First-principles data

PBE0-D3(BJ)//ωB97X-D3(BJ) run on gas-phase negative-ion formation process FeCl + e⁻ → Cl⁻ + Fe (remark: not checked against measurements; a ground state's spin is unsure) finished: reaction threshold energy from thermochemistry at 0 K = 0.17 eV
PBE0-D3(BJ)//ωB97X-D3(BJ) run on gas-phase ion-pair formation e⁻ + In(hfac) → In⁺ + hfac⁻ + e⁻, hfac: hexafluoroacetylacetonato (remark: not checked against measurements) finished: reaction threshold energy from thermochemistry at 0 K = 6.03 eV
PBE0-D3(BJ)//ωB97X-D3(BJ) run on gas-phase ion-pair formation e⁻ + WMe → W⁺ + CH3⁻ + e⁻ (remark: not checked against measurements) finished: reaction threshold energy from thermochemistry at 0 K = 10.53 eV
r2SCAN-D4//ωB97X-D3(BJ) run on gas-phase dissociative electron attachment e⁻ + ZnPh2 → ZnPh + Ph⁻ (remark: not checked against measurements) finished: reaction threshold energy from thermochemistry at 0 K = 2.45 eV
B2GP-PLYP-D3(BJ)//ωB97X-D3(BJ) run on electron-attachment-induced cleavage of vapor-phase CH₂FBr into neutral CH₂Br and the atomic fluorine anion (remark: not checked against measurements) finished: reaction threshold energy from thermochemistry at 0 K = 1.24 eV
CCSD(T)//ωB97X-D3(BJ) run on the gas-phase dissociative ionization e⁻ + SH(NEt2) → S(NEt2)⁺ + H + 2 e⁻ (remark: not checked against measurements) finished: reaction threshold energy from thermochemistry at 0 K = 10.30 eV
CCSD(T)//ωB97X-D3(BJ) run on dissociative electron ionisation of an isolated MoCl(CO)₂ molecule into MoCl(CO)⁺, neutral CO and 2 outgoing electrons (remark: not checked against measurements; a ground state's spin is unsure) finished: reaction threshold energy from thermochemistry at 0 K = 9.27 eV
r2SCAN-D4//ωB97X-D3(BJ) run on dissociative electron ionisation of an isolated RuI(CO)₃ molecule into RuI(CO)₂⁺, neutral CO and 2 outgoing electrons (remark: not checked against measurements) finished: reaction threshold energy from thermochemistry at 0 K = 9.84 eV
ωB97M-V//ωB97X-D3(BJ) run on gas-phase dissociative ionization e⁻ + SnCl(NMe2)2 → SnCl(NMe2)⁺ + NMe2 + 2 e⁻ (remark: not checked against measurements; a structure keeps a stray imaginary mode) finished: reaction threshold energy from thermochemistry at 0 K = 8.50 eV
ωB97M-V//ωB97X-D3(BJ) run on the gas-phase dissociative electron attachment e⁻ + NHEt → MeCH=NH + H⁻, parent molecule: ethylaminyl radical (remark: not checked against measurements) finished: reaction threshold energy from thermochemistry at 0 K = 0.35 eV
PBE0-D3(BJ)//ωB97X-D3(BJ) run on gas-phase electron-impact dissociative ionization IrH(PF₃)₃ + e⁻ → H⁺ + Ir(PF₃)₃ + 2e⁻ (remark: not checked against measurements) finished: reaction threshold energy from thermochemistry at 0 K = 17.04 eV
B2GP-PLYP-D3(BJ)//ωB97X-D3(BJ) run on gas-phase dissociative ionization e⁻ + AlMe3(OH2) → AlMe3⁺ + H2O + 2 e⁻ (remark: not checked against measurements) finished: reaction threshold energy from thermochemistry at 0 K = 9.48 eV
B2GP-PLYP-D3(BJ)//ωB97X-D3(BJ) run on dissociative electron ionisation of an isolated RuF(CO)₃ molecule into RuF(CO)₂⁺, neutral CO and 2 outgoing electrons (remark: not checked against measurements; a ground state's spin is unsure) finished: reaction threshold energy from thermochemistry at 0 K = 10.47 eV
B2GP-PLYP-D3(BJ)//ωB97X-D3(BJ) run on gas-phase dissociative electron attachment e⁻ + AlH(OMe) → AlH⁻ + OCH3 (remark: not checked against measurements) finished: reaction threshold energy from thermochemistry at 0 K = 3.38 eV
r2SCAN-D4//ωB97X-D3(BJ) run on dissociative ionization of gaseous Bi(NH₂) to Bi + NH₂⁺ + 2 e⁻ by electron impact (remark: not checked against measurements) finished: reaction threshold energy from thermochemistry at 0 K = 13.04 eV
PBE0-D3(BJ)//ωB97X-D3(BJ) run on gas-phase ion-pair formation e⁻ + NiCl2(thf) → NiCl2⁻ + THF⁺ + e⁻, thf: tetrahydrofuran (remark: not checked against measurements) finished: reaction threshold energy from thermochemistry at 0 K = 7.23 eV
CCSD(T)//ωB97X-D3(BJ) run on gas-phase dissociative electron attachment e⁻ + GaCl(OiPr) → GaCl + OiPr⁻ (remark: not checked against measurements) finished: reaction threshold energy from thermochemistry at 0 K = -0.21 eV
r2SCAN-D4//ωB97X-D3(BJ) run on gas-phase dissociative ionization e⁻ + CoMe(CO) → CoMe⁺ + CO + 2 e⁻ (remark: not checked against measurements) finished: reaction threshold energy from thermochemistry at 0 K = 9.50 eV
r2SCAN-D4//ωB97X-D3(BJ) run on dipolar dissociation (DD) channel e⁻ + ZnF(NH₂) → [NH₂]⁻ + [ZnF]⁺ + e⁻ (gas phase) (remark: not checked against measurements) finished: reaction threshold energy from thermochemistry at 0 K = 12.48 eV
CCSD(T)//ωB97X-D3(BJ) run on reaction Ir(PH₃)(g) + e⁻ → Ir⁻(g) + PH₃⁺(g) + e⁻ (remark: not checked against measurements) finished: reaction threshold energy from thermochemistry at 0 K = 10.33 eV
ωB97M-V//ωB97X-D3(BJ) run on gas-phase dissociative attachment (e + SiF₂(NH₂)₂ → NH₂ + SiF₂(NH₂)⁻) (remark: not checked against measurements) finished: reaction threshold energy from thermochemistry at 0 K = 3.28 eV
PBE0-D3(BJ)//ωB97X-D3(BJ) run on dissociative electron ionisation of isolated SiCl₃(NSi₂H₆) (products: SiCl₃, rearranged NSi₂H₆⁺, 2 e⁻) (remark: not checked against measurements) finished: reaction threshold energy from thermochemistry at 0 K = 10.61 eV
PBE0-D3(BJ)//ωB97X-D3(BJ) run on electron-attachment-induced cleavage of vapor-phase VO₂F into neutral VOF and the atomic oxygen anion (remark: not checked against measurements) finished: reaction threshold energy from thermochemistry at 0 K = 3.82 eV
CCSD(T)//ωB97X-D3(BJ) run on gas-phase electron-impact dissociative ionization GeI₃ + e⁻ → I⁺ + GeI₂ + 2e⁻ (remark: not checked against measurements) finished: reaction threshold energy from thermochemistry at 0 K = 11.24 eV